Calculated properties

Cd5(PO4)3Cl (P63/m)
functional: r2SCAN
effective mass of holes in the c direction: 0.51 mₑ

C30H22F10N2O4 (P-1)
functional: r2SCAN+rVV10
hole effective mass m_h* at 2° from [010]: 17 mₑ
hole effective mass at 5° from the a axis: 28 mₑ

Br4GaK2Tl (P2/m)
functional: r2SCAN+rVV10
hole effective mass at 5° from the a axis: 2.8 mₑ
b-axis hole mass m_h,b: 4.6 mₑ
effective hole mass along a direction tilted 5° from the normal to the a–b plane: 8.9 mₑ

FH5Li6 (C2/m)
functional: r2SCAN
hole mass m_h at 15 degrees from [10−1]: 0.76 mₑ
hole effective mass perpendicular to that direction: 0.90 mₑ

C16H20O2S (P-1)
functional: r2SCAN+rVV10
hole mass m_h at 4 degrees from [01−1]: 9.0 mₑ

CdKNaO2 (C2/c)
functional: r2SCAN
hole effective mass m_h* at 11° from [001]: 1.5 mₑ
hole effective mass at 11° from the normal to the bc plane: 2.3 mₑ
b-axis hole mass m_h,b: 4.5 mₑ

C40H28O2P2 (P-1)
functional: r2SCAN+rVV10
effective hole mass parallel to a: 5.5 mₑ

silica (Ibam)
functional: r2SCAN
effective mass of holes in the c direction: 2.6 mₑ
b-axis hole mass m_h,b: 5.2 mₑ
effective hole mass parallel to a: 16 mₑ

Au2CaO8Sr4 (I4/mmm)
functional: r2SCAN
hole effective mass m_h* in the (001) plane: 1.4 mₑ
effective mass of holes in the c direction: 3.4 mₑ

CrO3Ti (P1)
functional: r2SCAN+U
hole effective mass at 2° from the a axis: 5.0 mₑ
effective hole mass along a direction tilted 18° from the normal to the a–b plane: 10 mₑ

Br8CdNa3Rb3 (R-3m)
functional: r2SCAN+rVV10
hole effective mass m_h* in the (001) plane: 3.3 mₑ
effective mass of holes in the c direction: 13 mₑ

AlCu4In3Se8 (P1)
functional: r2SCAN
hole mass m_h at 25 degrees from [1−10]: 0.83 mₑ
hole effective mass at 13° from the a axis: 0.93 mₑ
hole mass m_h at 12 degrees from [1−1−1]: 0.98 mₑ

SrAl2Cl8 (P2/c)
functional: r2SCAN+rVV10
b-axis hole mass m_h,b: 2.0 mₑ
effective hole mass parallel to a: 7.7 mₑ
out-of-plane hole effective mass (⊥ ab): 15 mₑ

Br7ClTi3 (Cm)
functional: r2SCAN+U+rVV10
effective hole mass parallel to a: 0.82 mₑ
b-axis hole mass m_h,b: 2.9 mₑ
effective mass of holes in the c direction: 14 mₑ

FrMnP (P4/nmm)
functional: r2SCAN+rVV10
hole effective mass m_h* in the (001) plane: 0.54 mₑ

X1-gadolinium oxyorthosilicate
functional: r2SCAN
b-axis hole mass m_h,b: 5.0 mₑ
hole effective mass m_h* at 8° from [001]: 5.2 mₑ
hole effective mass at 8° from the normal to the bc plane: 26 mₑ